Calculated properties

Compound  Space group  System  Method  Remark  Result
parallel-plate capacitor of wurtzite-type Al0.67Sc0.33N(0001) with both Pt(111) plates grounded  -  8 cation planes thick, ordered alloy with zigzag chains of the rarer cation, fcc Pt strained to fit the film, single domain, with 1 N added for each outermost cation at its top interface, polarized toward the top interface  r²SCAN+rVV10  the same calculation in HSE06 missed its lab check  electron injection barrier at the electrode from which the polarization points away 1.76 eV; electron barrier height for polarization directed toward the interface 1.75 eV; Schottky barrier for holes ΦBp (P away from the contact) 1.48 eV; Φp (P pointing toward the interface) 1.49 eV
reaction Co(CH3C(O)CHC(CH2)O)(acac)* → Co(acac)* + CH3C(O)CHC(CH2)O* on Al/Co-terminated CoAl(110)  -  acac: acetylacetonate  r²SCAN+rVV10//rev-vdW-DF2  this method puts whole depositions too far uphill; the program warned about an electronic state; the energy of spin polarization is rev-vdW-DF2's; the slab's lower magnetic state isn't used  reaction energy E_rxn, non-interacting separate adsorbates -0.10 eV
RuAl  Pm-3m  palladium substitutional on ruthenium (Pd_Ru)  r²SCAN + defect scattering theory  not checked against measurements  dilute-limit defect resistivity per at.% 1.98 μΩ cm per at.%
O diffusion into the Si-terminated TaSi2(10-12) surface  -  1.0 O atoms/nm², from its most stable site up to 2.15 Å deep to that 2.15 to 4.3 Å deep  RPBE on rescaled rev-vdW-DF2 geometries  not checked against measurements  ZPE-uncorrected overall barrier 0.76 eV
BaHg2Tl2  P42/mnm  r2SCAN structure  r²SCAN + SOC  -  areal ballistic conductance for transport normal to the (001) plane 0.253 ×10¹⁵ S/m²; areal ballistic conductance for transport normal to the (100) plane 0.165 ×10¹⁵ S/m²; areal ballistic conductance for transport normal to the (110) plane 0.160 ×10¹⁵ S/m²; areal ballistic conductance for transport normal to the (101) plane 0.247 ×10¹⁵ S/m²; areal ballistic conductance for transport normal to the (111) plane 0.239 ×10¹⁵ S/m²
LaPd2In  P63/mmc  r2SCAN structure  HSE06 + Boltzmann transport with a constant mean free path  the same calculation in r2SCAN missed its lab check  effective carrier density derived from the magnitude of the averaged Hall coefficient at 295 K 2.68 ×10²² cm⁻³; Hall mobility at 295 K normalized to a 1 nm mean free path 1.68 cm2/V·s
LaIrGe3  I4mm  r2SCAN structure  LAK + Boltzmann transport with a constant mean free path  not checked against measurements  transverse orbital magnetoresistance Δρ/ρ at Bλ = 100 T nm (averaged over three axes) 0.72 %; transverse orbital magnetoresistance Δρ/ρ at Bλ = 1000 T nm (averaged over three axes) 28 %; longitudinal orbital magnetoresistance Δρ/ρ at Bℓ = 100 T nm, averaged over three axes 0.34 %; longitudinal orbital magnetoresistance Δρ/ρ at Bℓ = 1000 T nm, averaged over three axes 11 %
HCOOH adsorbed on Si(100)-(2×1), with one H on each dimer atom  -  coverage 0.85 per nm², intact  HSE06-D3//r²SCAN+rVV10  not checked against measurements; at best metastable, as a reacted form is lower in r2SCAN+rVV10  adsorption energy E_ads (negative = exothermic) -0.31 eV
3C-SiC:Al (F-43m, [Al] = 1.8×10²¹ cm⁻³, 3.7% of Si sites)  -  periodic array of neutral dopants, at the undoped r2SCAN lattice, no spin-orbit coupling  r2SCAN  not checked against measurements  doping-induced shift of the lowest sublevel of the split valence band edge -0.438 eV; lowest-sublevel spectral weight of the split valence band edge Ev 12 %; ΔE on doping of the 2nd-lowest split VBM level 0.130 eV; spectral weight of the second-lowest sublevel of the split valence band edge 87 %
polar Pca2₁ phase of Hf0.5Zr0.5O2 doped with N on 6.25% of anion sites and compensated by vacancies on 3.12% of O sites  -  stress-free, one quasi-random Hf16Zr16O58N4 cell, single domain, axis 1 the long one and 3 along the polarization as counted from fluorite  r²SCAN+rVV10  not checked against measurements  e31 0.09 C/m2; e32 -1.09 C/m2; e15 -0.02 C/m2; e24 1.00 C/m2
zinc-blende GaAs  F-43m  tungsten interstitial (W_i), neutral, 1e20 defects/cm³  HSE06 (partly with r²SCAN force constants) + T-matrix and Boltzmann transport  the same calculation in r2SCAN missed its lab check; from a small supercell, whose images affect the defect strongly  lattice thermal conductivity κL at room temperature with the defect modeled as a massless force-constant perturbation 23.1 W/mK
a-InGaZnO4 model prepared by cooling at 270 K/ps  -  In atom (bonded to 5 O; 2.77 Å from the defect) at an O vacancy holding one H (charge +1; as H on metal; the missing O was bonded to 1 In and 2 Zn; nearest metals Zn at 1.8 Å, In at 2.2 Å, Zn at 2.3 Å, In at 2.8 Å and Ga at 3.1 Å)  r2SCAN  such values missed their lab check, which had only other elements; a learned potential made the glass; includes a lasting rearrangement of the glass  QCC C_Q for In-115 245 MHz; quadrupole asymmetry parameter η 0.65
near-interface regular oxygen atom, a-HfO2 on a-InGa3Zn2O8  -  4.0 Å into the amorphous InGa3Zn2O8 from interface 2, total charge +1, reaction: O-H → H on another O, sought towards the channel's middle  HSE06 + transition-state theory with a kT/h prefactor  one path at one site in one model; the products have a lower arrangement; not checked against measurements  log10 kr (s⁻¹, ZPE-corrected, T = 125 °C) 10.6; log10 kr (s⁻¹, ZPE-corrected, T = 400 °C) 11.8
N_O in a stack of (010)-oriented m-ZrO2 between (001)-oriented TiN electrodes  -  3.4 Å from the electrode's outer plane at interface 1, in the monoclinic ZrO2, at a site bonded to 1 Ti + 2 Zr, 9.2×10¹³ per cm²  r2SCAN  one site in one model; the defect moves or rebonds away from this site; another form of the defect shifts it differently; includes a wider rearrangement of the stack; only its sign was checked against measurements  shift in electron barrier height (positive if the EWF increases) 0.34 eV
chlorine adatom on copper (100)  -  -  transition-state theory on r²SCAN+rVV10  this method missed its lab check on barriers; only a scale, as the barrier is under 3 kT  hopping rate per path in the easiest direction at 250 °C 8.3e+10 s⁻¹; hopping rate per path in the easiest direction at 400 °C 1.5e+11 s⁻¹
Mo(110) with 0.9 Br/nm² on the terrace  -  etch step *MoBr + *Br → MoBr2(g) (the Mo is an adatom, and takes Br from the terrace), 1.12 nm² cell  RPBE//r²SCAN+rVV10  not checked against measurements; the open-shell product is less sure  E_des (from the most stable adsorbed form found) 4.42 eV
oxygen interstitial (O_i) in a-In-Ga-Zn-O with In:Ga:Zn = 1:2:1  -  at a site where it rests at charge 0 as a peroxide ion, with O bonded to Ga at 1.87 Å, Zn at 2.22 Å, and O bonded to Zn at 1.96 Å, In at 2.15 Å  HSE06  a learned potential made the glass; not checked against measurements, and a related check on crystals missed; the RPA puts such levels lower in energy; one site in one model  E_CBM - E(0/2−) 1.02 eV
gaseous SiH2FBr  -  name: bromofluorosilane  ωB97M-V//ωB97X-D3(BJ)  -  first vertical ionization energy 11.15 eV; adiabatic ionization potential 10.77 eV
wurtzite AlN with Mg on 25% of the cation sites and Zr on 25% of the cation sites  -  stress-free, one quasi-random Al24Mg12Zr12N48 cell  PBEsol  the same calculation in r2SCAN+rVV10 missed its lab check  electromechanical coupling factor kt² 35.4 %
the gas-phase dissociative electron attachment e⁻ + WO2(NH2)2 → WO(NH2)2 + O⁻  -  -  PBE0-D3(BJ)//ωB97X-D3(BJ)  not checked against measurements  thermodynamic threshold (T = 0 K) 5.80 eV
neutral Sr atom interacting with a neutral Lu atom in vacuum  -  lowest electronic state found, head-on collision, by centre-of-mass energy  scalar-relativistic r²SCAN  not checked against measurements  distance of closest approach at 1 eV 2.434 Å; distance of closest approach at 3 eV 2.156 Å; distance of closest approach at 10 eV 1.799 Å; distance of closest approach at 30 eV 1.496 Å; distance of closest approach at 100 eV 1.185 Å; distance of closest approach at 300 eV 0.931 Å
aqueous cleavage of the Si-O bond of Si(OH)3-OB(OH)3⁻ (a cluster model of borosilicate glass) by water  -  3 further explicit waters, in pure water, associative path  ωB97M-V/SMD//B3LYP-D4  this method missed its lab check; in ωB97M-V/SMD it lies below a neighboring minimum, so is no barrier from that side  activation free energy ΔG‡ from the isolated reactants to TS1 at 25 °C (H transfer with formation of the Si-O bond) 68.1 kJ mol⁻¹
loss of H⁺ from C2H8O7P2 to give C2H7O7P2⁻ in water  -  ligand, in any protonation state: 1-hydroxyethane-1,1-diphosphonate  r²SCAN-D4/SMD//B3LYP-D4 with 12 explicit outer waters  the method's mean absolute error on like measurements is 2.0 log units  negative base-10 logarithm of the acid dissociation constant at 25 °C 2.3
InP(110) slab, initially bare, with Cl surface coverage of 8.2 atoms per square nanometre  -  reaction 1/2 Cl2(g) → Cl(surface), 1.47 nm² cell  rev-vdW-DF2//r²SCAN+rVV10  r2SCAN+rVV10 missed its lab check on metals; a rebuilt layer, which a real surface needn't reach  average ΔE of reaction over the coverage range from zero to the present coverage -1.62 eV; interval-averaged reaction energy (coverage from 5.4/nm² to the current coverage) -1.27 eV